DFT results

cubic NaCl(100)/tetragonal AlInP₂(001) [zincblende (100)] heterojunction by r2SCAN+rVV10 with HSE06 band edges => valence band step from AlInP₂ to NaCl -3.61 eV, conduction band step from AlInP₂ to NaCl 0.893 eV
bilayer with BiClTe on top of GaS by r2SCAN+rVV10 with HSE06 band edges (remark: this method failed a lab check: barrier for holes) => valence band step from BiClTe to GaS -0.860 eV
rock-salt LiF(100) grown on palmierite-type Ba₃V₂O₈(01-15) by r2SCAN+rVV10 => work of separation 0.576 J/m2, minimum interfacial distance 1.97 angstrom, potential step due to the interface dipole -0.579 eV
cubic NiAl(110)/cubic Sc₂O₃(110) interface by r2SCAN+rVV10 with HSE06 band edges (remark: this method failed a lab check: a barrier's change between two metals on one substrate) => n-SBH 1.81 eV, p-SBH 3.88 eV